{"compound": "HfO2 glass", "system": "one H2 molecule, at one cell's lowest site, centred 1.44 Å from the nearest atom of the undisturbed glass, closest contact H to O 1.88 Å, at rest", "method": "r2SCAN+rVV10", "remark": "a learned potential made the glass; bonds of the glass change; for the intact gas, which may also react with the glass", "highest harmonic vibrational wavenumber of the guest in the rigid glass [cm-1]": 4050, "harmonic vibrational frequency of the guest's 2nd highest mode with the glass atoms frozen [cm-1]": 1060, "rigid-host harmonic frequency ω of guest mode 3 (in descending order of frequency) [cm-1]": 950, "4th highest harmonic frequency of the guest (host atoms fixed) [cm-1]": 640, "5th highest harmonic frequency of the guest (host atoms fixed) [cm-1]": 420, "6th highest harmonic frequency of the guest (host atoms fixed) [cm-1]": 310}
{"compound": "Si4O5N2 glass", "system": "one Cl2 molecule, at one cell's lowest site, centred 2.55 Å from the nearest atom of the undisturbed glass, closest contact Cl to O 2.80 Å, at rest", "method": "r2SCAN+rVV10", "remark": "a learned potential made the glass; for the intact gas, which may also react with the glass", "highest harmonic vibrational wavenumber of the guest in the rigid glass [cm-1]": 540, "harmonic vibrational frequency of the guest's 2nd highest mode with the glass atoms frozen [cm-1]": 180, "rigid-host harmonic frequency ω of guest mode 3 (in descending order of frequency) [cm-1]": 160, "4th highest harmonic frequency of the guest (host atoms fixed) [cm-1]": 160, "5th highest harmonic frequency of the guest (host atoms fixed) [cm-1]": 110, "6th highest harmonic frequency of the guest (host atoms fixed) [cm-1]": 70}
{"compound": "Si36N22C28H54 model of a-SiCN:H at 39 at% H", "system": "one Xe atom, at one cell's lowest site, centred 2.06 Å from the nearest atom of the undisturbed glass, closest contact Xe to H 2.90 Å, at rest", "method": "r2SCAN+rVV10", "remark": "the glass is a bond-switching model", "highest harmonic vibrational wavenumber of the guest in the rigid glass [cm-1]": 60, "harmonic vibrational frequency of the guest's 2nd highest mode with the glass atoms frozen [cm-1]": 50, "rigid-host harmonic frequency ω of guest mode 3 (in descending order of frequency) [cm-1]": 50}
{"compound": "hydrogenated amorphous silicon carbide (a-SiC:H, 42 at.% H, Si40C44H60 cell)", "system": "one H2 molecule, at one cell's lowest site, centred 2.74 Å from the nearest atom of the undisturbed glass, closest contact H to H 2.60 Å, at rest", "method": "r2SCAN+rVV10", "remark": "the glass is a bond-switching model", "highest harmonic vibrational wavenumber of the guest in the rigid glass [cm-1]": 4340, "harmonic vibrational frequency of the guest's 2nd highest mode with the glass atoms frozen [cm-1]": 170, "rigid-host harmonic frequency ω of guest mode 3 (in descending order of frequency) [cm-1]": 150, "4th highest harmonic frequency of the guest (host atoms fixed) [cm-1]": 120}
{"compound": "amorphous SiBCN with 8% H (modelled as Si28B24N54C8H10)", "system": "one CO molecule, at one cell's lowest site, centred 3.24 Å from the nearest atom of the undisturbed glass, closest contact C to H 2.68 Å, at rest", "method": "r2SCAN+rVV10", "remark": "the glass is a bond-switching model; for the intact gas, which may also react with the glass", "highest harmonic vibrational wavenumber of the guest in the rigid glass [cm-1]": 2180, "harmonic vibrational frequency of the guest's 2nd highest mode with the glass atoms frozen [cm-1]": 120, "rigid-host harmonic frequency ω of guest mode 3 (in descending order of frequency) [cm-1]": 80, "4th highest harmonic frequency of the guest (host atoms fixed) [cm-1]": 60, "5th highest harmonic frequency of the guest (host atoms fixed) [cm-1]": 50}
{"compound": "organosilicate glass (SiCOH) with CH3/Si = 2/3 (Si27C18O45H54 model)", "system": "one HF molecule, at one cell's bottleneck, centred 2.43 Å from the nearest atom of the undisturbed glass, closest contact H to H 2.20 Å, at the transition state", "method": "r2SCAN+rVV10", "remark": "the glass is a bond-switching model; a lower path may be missing", "highest harmonic vibrational wavenumber of the guest in the rigid glass [cm-1]": 4020, "harmonic vibrational frequency of the guest's 2nd highest mode with the glass atoms frozen [cm-1]": 230, "rigid-host harmonic frequency ω of guest mode 3 (in descending order of frequency) [cm-1]": 70, "4th highest harmonic frequency of the guest (host atoms fixed) [cm-1]": 60, "5th highest harmonic frequency of the guest (host atoms fixed) [cm-1]": 40}
{"compound": "borophosphosilicate glass with three B and two P to 14 Si (modelled as Si28B6P4O75)", "system": "one Ar atom, at one cell's lowest site, centred 2.93 Å from the nearest atom of the undisturbed glass, closest contact Ar to O 3.09 Å, at rest", "method": "r2SCAN+rVV10", "remark": "the glass is a bond-switching model", "highest harmonic vibrational wavenumber of the guest in the rigid glass [cm-1]": 90, "harmonic vibrational frequency of the guest's 2nd highest mode with the glass atoms frozen [cm-1]": 80, "rigid-host harmonic frequency ω of guest mode 3 (in descending order of frequency) [cm-1]": 50}
{"compound": "Al2O3 glass", "system": "one H2O molecule, at one cell's lowest site, centred 2.35 Å from the nearest atom of the undisturbed glass, closest contact H to O 1.59 Å, at rest", "method": "r2SCAN+rVV10", "remark": "a learned potential made the glass; bonds of the glass change; for the intact gas, which may also react with the glass", "highest harmonic vibrational wavenumber of the guest in the rigid glass [cm-1]": 3070, "harmonic vibrational frequency of the guest's 2nd highest mode with the glass atoms frozen [cm-1]": 2710, "rigid-host harmonic frequency ω of guest mode 3 (in descending order of frequency) [cm-1]": 1600, "4th highest harmonic frequency of the guest (host atoms fixed) [cm-1]": 1040, "5th highest harmonic frequency of the guest (host atoms fixed) [cm-1]": 980, "6th highest harmonic frequency of the guest (host atoms fixed) [cm-1]": 810}
{"compound": "densified vitreous SiO2", "system": "one H2 molecule, at one cell's lowest site, centred 3 Å from the nearest atom of the undisturbed glass, closest contact H to O 2.84 Å, at rest", "method": "r2SCAN+rVV10", "remark": "the glass is a bond-switching model", "highest harmonic vibrational wavenumber of the guest in the rigid glass [cm-1]": 4360, "harmonic vibrational frequency of the guest's 2nd highest mode with the glass atoms frozen [cm-1]": 290, "rigid-host harmonic frequency ω of guest mode 3 (in descending order of frequency) [cm-1]": 270, "4th highest harmonic frequency of the guest (host atoms fixed) [cm-1]": 230, "5th highest harmonic frequency of the guest (host atoms fixed) [cm-1]": 200, "6th highest harmonic frequency of the guest (host atoms fixed) [cm-1]": 150}
{"compound": "AlN glass", "system": "one Ne atom, at one cell's bottleneck, in a ring of 4 Al and 4 N atoms, centred 1.66 Å from the nearest atom of the undisturbed glass, closest contact Ne to Al 2.02 Å, at the transition state", "method": "r2SCAN+rVV10", "remark": "a learned potential made the glass; bonds of the glass change", "highest harmonic vibrational wavenumber of the guest in the rigid glass [cm-1]": 460, "harmonic vibrational frequency of the guest's 2nd highest mode with the glass atoms frozen [cm-1]": 370}
{"compound": "phosphosilicate glass with one P to eight Si (modelled as Si32P4O74)", "system": "one H2 molecule, at one cell's bottleneck, in a ring of 9 Si, 1 P and 10 O atoms, centred 2.29 Å from the nearest atom of the undisturbed glass, closest contact H to O 2.24 Å, at the transition state", "method": "r2SCAN+rVV10", "remark": "the glass is a bond-switching model", "highest harmonic vibrational wavenumber of the guest in the rigid glass [cm-1]": 4420, "harmonic vibrational frequency of the guest's 2nd highest mode with the glass atoms frozen [cm-1]": 680, "rigid-host harmonic frequency ω of guest mode 3 (in descending order of frequency) [cm-1]": 600, "4th highest harmonic frequency of the guest (host atoms fixed) [cm-1]": 450, "5th highest harmonic frequency of the guest (host atoms fixed) [cm-1]": 320}
{"compound": "organosilicate glass (SiCOH) with CH3/Si = 1 (Si22C22O33H66 model)", "system": "one CO2 molecule, at one cell's lowest site, centred 2.13 Å from the nearest atom of the undisturbed glass, closest contact C to H 2.56 Å, at rest", "method": "r2SCAN+rVV10", "remark": "the glass is a bond-switching model", "7th highest harmonic frequency of the guest (host atoms fixed) [cm-1]": 100, "8th highest harmonic frequency of the guest (host atoms fixed) [cm-1]": 100, "9th highest harmonic frequency of the guest (host atoms fixed) [cm-1]": 80}
{"compound": "Si2N2O glass", "system": "one N2 molecule, at one cell's lowest site, centred 2.62 Å from the nearest atom of the undisturbed glass, closest contact N to N 2.71 Å, at rest", "method": "r2SCAN+rVV10", "remark": "a learned potential made the glass; for the intact gas, which may also react with the glass", "highest harmonic vibrational wavenumber of the guest in the rigid glass [cm-1]": 2490, "harmonic vibrational frequency of the guest's 2nd highest mode with the glass atoms frozen [cm-1]": 230, "rigid-host harmonic frequency ω of guest mode 3 (in descending order of frequency) [cm-1]": 180, "4th highest harmonic frequency of the guest (host atoms fixed) [cm-1]": 160, "5th highest harmonic frequency of the guest (host atoms fixed) [cm-1]": 120, "6th highest harmonic frequency of the guest (host atoms fixed) [cm-1]": 110}
{"compound": "carbon-bridged OSG (SiCOH) with bridging CH2:O = 1:3 (model Si32C16O48H32)", "system": "one H2O molecule, at one cell's bottleneck, in a ring of 7 Si and 7 O atoms, centred 2.32 Å from the nearest atom of the undisturbed glass, closest contact H to O 1.78 Å, at the transition state", "method": "r2SCAN+rVV10", "remark": "the glass is a bond-switching model", "highest harmonic vibrational wavenumber of the guest in the rigid glass [cm-1]": 3780, "harmonic vibrational frequency of the guest's 2nd highest mode with the glass atoms frozen [cm-1]": 3700, "rigid-host harmonic frequency ω of guest mode 3 (in descending order of frequency) [cm-1]": 1650, "4th highest harmonic frequency of the guest (host atoms fixed) [cm-1]": 540, "5th highest harmonic frequency of the guest (host atoms fixed) [cm-1]": 460, "6th highest harmonic frequency of the guest (host atoms fixed) [cm-1]": 450}
{"compound": "amorphous SiOCN with 11% H (modelled as Si40O40N18C10H14)", "system": "one triplet O2 molecule, at one cell's lowest site, centred 3.26 Å from the nearest atom of the undisturbed glass, closest contact O to H 2.99 Å, at rest", "method": "r2SCAN+rVV10", "remark": "the glass is a bond-switching model; the search can miss sites where the gas takes an electron or reacts", "highest harmonic vibrational wavenumber of the guest in the rigid glass [cm-1]": 1640, "harmonic vibrational frequency of the guest's 2nd highest mode with the glass atoms frozen [cm-1]": 80, "rigid-host harmonic frequency ω of guest mode 3 (in descending order of frequency) [cm-1]": 70, "4th highest harmonic frequency of the guest (host atoms fixed) [cm-1]": 60, "5th highest harmonic frequency of the guest (host atoms fixed) [cm-1]": 40}
{"compound": "amorphous HfSiO4", "system": "one H2 molecule, at one cell's bottleneck, in a ring of 2 Hf, 4 Si and 6 O atoms, centred 2.23 Å from the nearest atom of the undisturbed glass, closest contact H to O 2.12 Å, at the transition state", "method": "r2SCAN+rVV10", "remark": "a learned potential made the glass", "highest harmonic vibrational wavenumber of the guest in the rigid glass [cm-1]": 4410, "harmonic vibrational frequency of the guest's 2nd highest mode with the glass atoms frozen [cm-1]": 720, "rigid-host harmonic frequency ω of guest mode 3 (in descending order of frequency) [cm-1]": 490, "4th highest harmonic frequency of the guest (host atoms fixed) [cm-1]": 440, "5th highest harmonic frequency of the guest (host atoms fixed) [cm-1]": 310}
{"compound": "boron-doped amorphous silica (4 B per 15 Si, Si30B8O72 supercell)", "system": "one H2 molecule, at one cell's lowest site, centred 2.95 Å from the nearest atom of the undisturbed glass, closest contact H to O 2.78 Å, at rest", "method": "r2SCAN+rVV10", "remark": "the glass is a bond-switching model", "highest harmonic vibrational wavenumber of the guest in the rigid glass [cm-1]": 4350, "harmonic vibrational frequency of the guest's 2nd highest mode with the glass atoms frozen [cm-1]": 290, "rigid-host harmonic frequency ω of guest mode 3 (in descending order of frequency) [cm-1]": 200, "4th highest harmonic frequency of the guest (host atoms fixed) [cm-1]": 180, "5th highest harmonic frequency of the guest (host atoms fixed) [cm-1]": 130}
{"compound": "amorphous SiO2 with one OH group to six Si (modelled as Si36O75H6)", "system": "one He atom, at one cell's lowest site, centred 3.04 Å from the nearest atom of the undisturbed glass, closest contact He to O 3.05 Å, at rest", "method": "r2SCAN+rVV10", "remark": "the glass is a bond-switching model", "highest harmonic vibrational wavenumber of the guest in the rigid glass [cm-1]": 110}
{"compound": "FSG dielectric (SiOF) with [F] = 7 at.% (Si36F8O68)", "system": "one He atom, at one cell's bottleneck, in a ring of 11 Si and 11 O atoms, centred 2.21 Å from the nearest atom of the undisturbed glass, closest contact He to O 2.42 Å, at the transition state", "method": "r2SCAN+rVV10", "remark": "the glass is a bond-switching model", "highest harmonic vibrational wavenumber of the guest in the rigid glass [cm-1]": 400, "harmonic vibrational frequency of the guest's 2nd highest mode with the glass atoms frozen [cm-1]": 170}
{"compound": "carbon-doped oxide (SiCOH) with one CH3 for every three Si (amorphous Si30C10O55H30 model)", "system": "one H2 molecule, at one cell's lowest site, centred 2.97 Å from the nearest atom of the undisturbed glass, closest contact H to O 2.78 Å, at rest", "method": "r2SCAN+rVV10", "remark": "the glass is a bond-switching model", "highest harmonic vibrational wavenumber of the guest in the rigid glass [cm-1]": 4360, "harmonic vibrational frequency of the guest's 2nd highest mode with the glass atoms frozen [cm-1]": 230, "rigid-host harmonic frequency ω of guest mode 3 (in descending order of frequency) [cm-1]": 190, "4th highest harmonic frequency of the guest (host atoms fixed) [cm-1]": 170, "5th highest harmonic frequency of the guest (host atoms fixed) [cm-1]": 130}
{"compound": "hydrogenated amorphous carbon (a-C:H, 36 at.% H, C96H54 cell)", "system": "one triplet O2 molecule, at one cell's lowest site, centred 2.63 Å from the nearest atom of the undisturbed glass, closest contact O to H 2.55 Å, at rest", "method": "r2SCAN+rVV10", "remark": "the glass is a bond-switching model; the search can miss sites where the gas takes an electron or reacts; another electronic state may be lower", "highest harmonic vibrational wavenumber of the guest in the rigid glass [cm-1]": 1520, "harmonic vibrational frequency of the guest's 2nd highest mode with the glass atoms frozen [cm-1]": 80, "rigid-host harmonic frequency ω of guest mode 3 (in descending order of frequency) [cm-1]": 70, "4th highest harmonic frequency of the guest (host atoms fixed) [cm-1]": 60, "5th highest harmonic frequency of the guest (host atoms fixed) [cm-1]": 50, "6th highest harmonic frequency of the guest (host atoms fixed) [cm-1]": 30}
{"compound": "amorphous GeS2", "system": "one H2 molecule, at one cell's bottleneck, centred 2.27 Å from the nearest atom of the undisturbed glass, closest contact H to S 2.56 Å, at the transition state", "method": "r2SCAN+rVV10", "remark": "a learned potential made the glass; the top is approximate, as no saddle converged", "highest harmonic vibrational wavenumber of the guest in the rigid glass [cm-1]": 4350, "harmonic vibrational frequency of the guest's 2nd highest mode with the glass atoms frozen [cm-1]": 580, "rigid-host harmonic frequency ω of guest mode 3 (in descending order of frequency) [cm-1]": 430, "4th highest harmonic frequency of the guest (host atoms fixed) [cm-1]": 310}
{"compound": "amorphous Si44O66 cell representing SiOₓ at x = 1.5", "system": "one H2O molecule, at one cell's bottleneck, in a ring of 7 Si and 5 O atoms, centred 2.29 Å from the nearest atom of the undisturbed glass, closest contact H to O 1.67 Å, at the transition state", "method": "r2SCAN+rVV10", "remark": "the glass is a bond-switching model", "7th highest harmonic frequency of the guest (host atoms fixed) [cm-1]": 290, "8th highest harmonic frequency of the guest (host atoms fixed) [cm-1]": 200}
{"compound": "amorphous sp²-bonded BN", "system": "one NH3 molecule, at one cell's bottleneck, in a ring of 7 B and 7 N atoms, centred 1.29 Å from the nearest atom of the undisturbed glass, closest contact N to B 1.45 Å, at the transition state", "method": "r2SCAN+rVV10", "remark": "the glass is a bond-switching model; bonds of the glass change; for the intact gas, which may also react with the glass; a lower path may be missing", "7th highest harmonic frequency of the guest (host atoms fixed) [cm-1]": 1050, "8th highest harmonic frequency of the guest (host atoms fixed) [cm-1]": 920, "9th highest harmonic frequency of the guest (host atoms fixed) [cm-1]": 840, "10th highest harmonic frequency of the guest (host atoms fixed) [cm-1]": 490, "11th highest harmonic frequency of the guest (host atoms fixed) [cm-1]": 340}